Simulation summary

Cu2Ti3(101) surface (I4/mmm, No. 139), 12.0 Å film | r2SCAN | surface energy 2.30 J/m²
Hf2Pd3Ag (P4mm), neutral C interstitial, 24-atom cell | TASK | density of states within about 0.4 eV of the Fermi level 0.273 states/eV per atom